{"formula": "amorphous InGaZnO4 of low density (5.53 g/cm³)", "case": "O atom (neighbours Ga at 1.86 Å (which has 4 O), Zn at 1.93 Å (4 O), In at 2.05 Å (5 O)), defect-free, quenched sample 3", "xc": "LAK ΔSCF on r²SCAN geometries", "remark": "not checked against measurements; a learned potential made the glass", "core-level O 1s binding-energy shift (relative to its element's mean in the defect-free film) [eV]": -0.14}
{"formula": "gas-phase unimolecular decomposition of the FeCl(CO)₂ cation to Fe(CO)₂ + Cl⁺", "xc": "ωB97M-V//ωB97X-D3(BJ)", "remark": "not checked against measurements; unsure, as CCSD(T) disagrees; the double hybrid and the other functionals disagree", "dissociation energy at 0 K [eV]": 9.57}
{"formula": "amorphous Si₃N₄ with 4.3 NH₂ and 4.3 NH per 100 Å² of surface", "case": "reaction FC6H4NH2 → C6H5FN* + H* (by N-H scission, opening one of the surface's Si-N bonds), 1.16 nm² supercell", "xc": "ωB97M-V//r²SCAN+rVV10", "remark": "r2SCAN+rVV10 missed its lab check on barriers; a lower path may exist; its edge-sharing tetrahedra may be unusually reactive; one patch of a glass that a learned potential made; the slab has a lower form", "transition-state energy (relative to the separated reactants) [eV]": 0.77}
{"formula": "bare Si(001)-2×1", "case": "band of the Ge-P stretch of PH2 bonded to Ge (one mode per cell) at the reacting site after the step PH3(g) → PH2* + H* (at the two atoms of one dimer (bare Ge and bare Ge)), cell area 2.4 nm²", "xc": "PBEsol", "remark": "the product may have lower forms", "harmonic wavenumber [cm-1]": 338}
{"formula": "a-SiO₂ with a surface OH coverage of 4.1 per nm²", "case": "reaction C2H2N3* + H2O → triazole + OH* at a full inhibitor layer of 1,2,4-triazole (bound by triazole + OH* → C2H2N3* + H2O; 3.4 per nm²), 1.45 nm² supercell", "xc": "optB88-vdW//r²SCAN+rVV10", "remark": "r2SCAN+rVV10 missed its lab check on layers' densities and losses; one patch of a glass that a learned potential made; the slab has a lower form", "activation barrier (from the adsorbed state) [eV]": 0.29, "transition-state energy (relative to the separated reactants) [eV]": -0.33, "reaction energy (from the separated reactants to the adsorbed products) [eV]": -1.03, "reaction energy (from the separated reactants to the separated products) [eV]": -0.26, "desorption energy of the gaseous product [eV]": 0.77}
{"formula": "W at the (112̄3)[11̄00] symmetric tilt boundary in hexagonal close-packed Ru", "case": "occupying Ru lattice sites, 3.63 solutes per nm²", "xc": "r2SCAN", "shortest W-Ru distance [Å]": 2.64, "Bader charge of the W solute [e]": 0.86, "expansion normal to the boundary, relative to the clean one [Å]": 0.04}
{"formula": "fluorinated monoclinic HfO₂(1̄11) with a surface F density of 18.3 × 10¹⁴ cm⁻²", "case": "Si atom (bonded to N and 3 C) of intact adsorbed SiMe3(NMe2), surface coverage 0.76 nm⁻²", "xc": "r²SCAN ΔSCF on r²SCAN+rVV10 geometries", "remark": "its lab check passed, but had no case like this; the surface is metastable, as it has a lower form; a bond of the surface opens", "core-level Si 2p3/2 binding energy (from the vacuum level of the adsorbate-free surface, calibrated to one measured line) [eV]": 108.09}
{"formula": "gas-phase dissociative electron attachment e⁻ + TaCl(OEt) → TaCl + OEt⁻", "xc": "ωB97M-V//ωB97X-D3(BJ)", "remark": "not checked against measurements; a ground state's spin is unsure; spin-contaminated", "thermochemical threshold energy at 0 K [eV]": 3.81}
{"formula": "Mo", "sg": "Im-3m", "case": "dissolved Hf", "xc": "RPBE on r²SCAN geometries", "remark": "the same calculation in r2SCAN missed its lab check on differences between solutes", "equilibrium activation energy of diffusion by vacancies, from its most stable site [eV]": 3.96}
{"formula": "amorphous In-Ga-Zn oxide (In:Ga:Zn = 1:4:1)", "case": "Ga atom (neighbours O at 1.87, 1.95, 1.97, 1.97, 2.11 and 2.29 Å; nearest metal Ga at 2.89 Å; 4.45 Å from the defect) at an O vacancy (charge +1; the missing O was bonded to 1 In and 1 Ga; nearest metals Ga at 1.9 Å, In at 1.9 Å, Ga at 2.7 Å, Zn at 3.0 Å and Ga at 3.6 Å)", "xc": "HSE06 on r²SCAN geometries", "remark": "not checked against measurements; a learned potential made the glass; this method's Ga and In couplings were 30 to 70% too small in two measured radicals; the isotropic part lacks core polarization; this form is never the stable one in HSE06", "isotropic ⁶⁹Ga hyperfine coupling [MHz]": 38.2, "principal ⁶⁹Ga hyperfine value (smallest in size) [MHz]": 36.3, "principal ⁶⁹Ga hyperfine value (middle in size) [MHz]": 36.5, "principal ⁶⁹Ga hyperfine value (largest in size) [MHz]": 41.9}
{"formula": "gas-phase dissociation AlCl2(NMe3) → AlCl2 + NMe3", "xc": "CCSD(T)//ωB97X-D3(BJ)", "remark": "not checked against measurements", "bond dissociation energy at 0 K [eV]": 1.48}
{"formula": "an isolated pair of neutral Li and Cs atoms", "case": "lowest electronic state found, relative to the separate atoms", "xc": "scalar-relativistic r²SCAN", "remark": "not checked against measurements", "interaction energy (1.4 Å apart) [eV]": 13.53, "interaction energy (1.5 Å apart) [eV]": 9.854, "interaction energy (1.6 Å apart) [eV]": 7.219, "interaction energy (1.8 Å apart) [eV]": 4.006, "interaction energy (2 Å apart) [eV]": 2.380, "interaction energy (2.2 Å apart) [eV]": 1.512}
{"formula": "interstitial Ga impurity in carbon-doped silicon oxide (SiCOH) with 2 CH3 per 3 Si", "case": "in charge state +1, EF = (E_VBM + E_CBM)/2, averaged over the most favourable site per cell", "xc": "DD-PBE0 on r²SCAN geometries", "remark": "not checked against measurements; the glass is a bond-switching model", "solution energy (against a free Ga atom) [eV]": -1.80}
{"formula": "nickel monosilicide", "sg": "Pnma, #62", "case": "Pt_Ni–Pt_Ni defect pair, MnP-type, supercell with 96 lattice sites, 3.88 Å apart after relaxation, sites 3.85 Å apart in the perfect lattice, 2 host neighbours in common", "xc": "r2SCAN", "change in the relaxation volume on pairing [Å³]": 0.4, "largest displacement of a host atom [Å]": 0.13, "Bader charge of Pt [e]": -1.64, "shortest Pt-Si distance [Å]": 2.36, "displacement of Pt off the lattice site [Å]": 0.03}